crystal & symmetry & system & theory & result & expt. \\
\hline
orthorhombic AgNaAs & Imm2 & - & r²SCAN & ρ$_{calc}$ 5.61 g/cm3; E$_{hull}$ (compound itself excluded from the hull) 43 meV atom⁻¹; cohesive energy of the solid 2.57 eV atom⁻¹; N(E$_{F}$) 0.18 per eV per atom & - \\
orthorhombic Si$_{2}$Te & Pmmn & - & r2SCAN+rVV10 & ρ$_{calc}$ 4.05 g/cm3; E$_{hull}$ (compound itself excluded from the hull) 129 meV atom⁻¹; cohesive energy of the solid 3.97 eV atom⁻¹; N(E$_{F}$) 0.12 per eV per atom & - \\
tetragonal CrNb$_{2}$B$_{2}$ & P4/mbm & - & r²SCAN & ρ$_{calc}$ 7.54 g/cm3; E$_{hull}$ (compound itself excluded from the hull) 23 meV atom⁻¹; cohesive energy of the solid 6.40 eV atom⁻¹; N(E$_{F}$) 0.27 per eV per atom & - \\
hexagonal IrB$_{3}$ & P6$_{3}$/mmc & - & r²SCAN & ρ$_{calc}$ 10.93 g/cm3; E$_{hull}$ (compound itself excluded from the hull) 110 meV atom⁻¹; cohesive energy of the solid 6.45 eV atom⁻¹; N(E$_{F}$) 0.41 per eV per atom & - \\
triclinic Ni$_{3}$K$_{4}$O$_{6}$ & P1 & - & r2SCAN+U & ρ$_{calc}$ 3.37 g/cm3; E$_{hull}$ (compound itself excluded from the hull) 1 meV atom⁻¹ & - \\
tetragonal Al$_{4}$Fe$_{8}$Y & I4/mmm & - & r²SCAN & ρ$_{calc}$ 5.87 g/cm3; E$_{hull}$ (compound itself excluded from the hull) 80 meV atom⁻¹; cohesive energy of the solid 4.47 eV atom⁻¹; N(E$_{F}$) 0.60 per eV per atom & - \\
cubic Au$_{4}$ScCa$_{3}$ & Im-3m & - & r²SCAN & ρ$_{calc}$ 8.98 g/cm3; E$_{hull}$ (compound itself excluded from the hull) 62 meV atom⁻¹; cohesive energy of the solid 3.78 eV atom⁻¹; N(E$_{F}$) 0.67 per eV per atom & - \\
diamond-cubic germanium & Fd-3m & - & r²SCAN & ρ$_{calc}$ 5.28 g/cm3; E$_{hull}$ (compound itself excluded from the hull) 1 meV atom⁻¹; cohesive energy of the solid 3.88 eV atom⁻¹ & density = 5.35 g/cm³ (diamond cubic, given as specific gravity), cohesive energy = 3.9 eV per atom (approximate value) \\
half-Heusler LiMgP & F-43m & - & r2SCAN+rVV10 & ρ$_{calc}$ 1.94 g/cm3; E$_{hull}$ (compound itself excluded from the hull) -91 meV atom⁻¹; cohesive energy of the solid 3.22 eV atom⁻¹ & - \\
FeBi2 & I4/mcm & - & r²SCAN & ρ$_{calc}$ 11.04 g/cm3; E$_{hull}$ (compound itself excluded from the hull) 361 meV atom⁻¹; cohesive energy of the solid 2.71 eV atom⁻¹; N(E$_{F}$) 0.66 per eV per atom & - \\
rhombohedral sodium indate (NaInO$_{2}$) & R-3m & - & r2SCAN+rVV10 & ρ$_{calc}$ 5.77 g/cm3; E$_{hull}$ (compound itself excluded from the hull) -182 meV atom⁻¹; cohesive energy of the solid 4.30 eV atom⁻¹ & - \\
FeS & P4/nmm & no spin & r2SCAN+rVV10 & ρ$_{calc}$ 4.63 g/cm3; cohesive energy of the solid 4.31 eV atom⁻¹; N(E$_{F}$) 0.414 per eV per atom & FeS (NiAs type, P63/mmc): cohesive energy = 4.14 eV per atom; FeS (mackinawite, P4/nmm): density = 4.3 g/cm³ (natural mineral, minor Ni, calculated from X-ray cell) \\
HfCoGa2 & I4mm & - & r²SCAN & ρ$_{calc}$ 10.54 g/cm3; E$_{hull}$ (compound itself excluded from the hull) -27 meV atom⁻¹; cohesive energy of the solid 4.67 eV atom⁻¹; N(E$_{F}$) 0.41 per eV per atom & - \\
orthorhombic AuCs$_{3}$ & Cmcm & - & optB86b-vdW & ρ$_{calc}$ 4.10 g/cm3; E$_{hull}$ (compound itself excluded from the hull) 15 meV atom⁻¹; N(E$_{F}$) 0.77 per eV per atom & - \\
monoclinic V$_{2}$Bi$_{5}$O$_{12}$ & C2 & - & r2SCAN+U & ρ$_{calc}$ 8.26 g/cm3; E$_{hull}$ (compound itself excluded from the hull) 79 meV atom⁻¹ & - \\
monoclinic CdRhSr & P2$_{1}$/c & - & r²SCAN & ρ$_{calc}$ 6.89 g/cm3; E$_{hull}$ (compound itself excluded from the hull) 13 meV atom⁻¹; cohesive energy of the solid 3.11 eV atom⁻¹; N(E$_{F}$) 0.36 per eV per atom & - \\